Simulation summary

At the HSE06@PBE level, C<sub>3</sub>Si<sub>3</sub>N<sub>8</sub> (Pm) shows a calculated min. direct gap of 3.838 eV. According to HSE06@PBE, HfSSe (P2/m) (-1% uniaxial strain along [001]) has a calculated min. direct gap of 1.469 eV. At the HSE06@PBE level, GeSi<sub>2</sub> (Cm) (+0.75% biaxial strain in the (001) plane) shows a calculated min. direct gap of 1.145 eV. According to SCAN, corundum-type In<sub>2</sub>O<sub>3</sub> (R-3c) has a calculated min. direct gap of 1.484 eV. In the lab, In2O3 (cubic, Ia-3) shows a band gap of 2.8 eV. According to PBE0@PBE, WO<sub>3</sub> (R-3c) has a calculated min. direct gap of 2.729 eV. Experimentally, WO3 (P21/c) has a smallest direct gap of 3.5 eV (direct optical gap, photoelectrochemical). According to GGA-PBEsol, InAlP2 (P3m1) has a calculated min. direct gap of 1.553 eV. In the lab, Al0.5In0.5P (alloy, F-43m) shows a smallest direct gap of 2.61 eV (film, 6e+17 carriers per cm³, p-type cladding layer in laser structure, photoreflectance). At the r²SCAN level, ordered Cs<sub>0.5</sub>Rb<sub>0.5</sub>Cl (P-3m1) (+3% biaxial strain in the (0001) plane, other dimensions held) shows a calculated min. direct gap of 5.390 eV. At the HSE06 level, a free-standing 2D crystal of ordered Hf<sub>0.75</sub>Ti<sub>0.25</sub>Se<sub>2</sub> (+1% uniaxial strain in its plane, at right angles to a shortest lattice vector) shows a calculated min. direct gap of 0.958 eV. According to GGA-PBEsol, MgCdZn2S4 (P3m1) (+1.5% uniaxial strain along [0001]) has a calculated min. direct gap of 1.550 eV. According to PBE+D3(BJ), TiSnS3Se (P3m1) (remark: doubtful: the gap is so narrow that the bands may be crossed or inverted) has a calculated min. direct gap of 0.211 eV. According to HSE06, TlRbSn2I6 (P4/mmm) has a calculated min. direct gap of 0.953 eV. At the HSE06 level, LaAlO<sub>3</sub> (R-3) (at 4.5 GPa) shows a calculated min. direct gap of 5.926 eV. As measured, LaAlO3 (perovskite, R-3c) at ambient pressure has a band gap of 5.6 eV. According to HSEsol, BaSc2TiO6 (R32) has a calculated min. direct gap of 3.544 eV. At the LDA level, InGa<sub>5</sub>P<sub>6</sub> (Cm) shows a calculated min. direct gap of 1.037 eV. According to r²SCAN, α-quartz GeO<sub>2</sub> (at 3 GPa) has a calculated min. direct gap of 4.126 eV. Experiment gives GeO2 (hexagonal, quartz type, P3121) at ambient pressure a band gap of 6.6 eV. According to r²SCAN, Ba<sub>2</sub>TiPbO<sub>6</sub> (P4/mmm) (at 15 GPa) has a calculated min. direct gap of 1.649 eV. At the HSE06@PBE level, alpha-LiAlO<sub>2</sub> (+0.75% biaxial strain in the (0001) plane) shows a calculated min. direct gap of 8.243 eV. At the r²SCAN level, AgSrLaTeO<sub>6</sub> (F-43m) (on the lattice of AgBaLaTeO6) shows a calculated min. direct gap of 0.748 eV. According to PBE+SOC, NaI (Fm-3m) has a calculated min. direct gap of 3.335 eV. In the lab, NaI (Fm-3m) shows a band gap of 5.9 eV (300 K, Tl-activated scintillator). According to GW (G0W0@PBE), SnF<sub>4</sub> (I4/mmm) has a calculated min. direct gap of 6.901 eV. At the HSE06@PBE level, La<sub>2</sub>SSe<sub>2</sub> (P-6m2) shows a calculated min. direct gap of 2.424 eV. According to HSE06, a free-standing 2D crystal of Sb<sub>2</sub>S<sub>3</sub> has a calculated min. direct gap of 2.079 eV. According to HSEsol, cubic BaZrO<sub>3</sub> (Pm-3m) (+1.5% shear strain between [001] and [110]) has a calculated min. direct gap of 4.787 eV. Experimentally, unstrained BaZrO3 (cubic perovskite, Pm-3m) has a smallest direct gap of 5.3 eV (Gamma-Gamma). According to GGA-PBEsol, β-Si<sub>3</sub>N<sub>4</sub> (-0.75% biaxial strain in the (0001) plane) has a calculated min. direct gap of 4.257 eV. Measurements on unstrained Si3N4 (c (cubic), Fd-3m) find a band gap of 4.8 eV.